DFT results

Compound & System & Theory & Remark & Bader atomic charge Q of the attacked boron centre [e] & Bader charge q(O) of the leaving atom [e] & Partial charge (Bader) on the molecule's Br [e] & Atoms-in-molecules (AIM) net charge of the transferred hydrogen [e] \\
\hline
Si$_{28}$B$_{6}$P$_{4}$O$_{75}$ model of BPSG with three B and two P for every 14 Si & reaction B-O + HBr → B-Br + H-O of one molecule with one B-O bond, at one 1.35 Å bond picked for a low product, with the attacked B bonded to 3 O, and the leaving O to 1 B and 1 Si at an angle of 134° to the bond, at the transition state & r2SCAN+rVV10 & the glass is a bond-switching model; the attacked bond doesn't fully break & 2.43 & -1.55 & -0.71 & 0.68 \\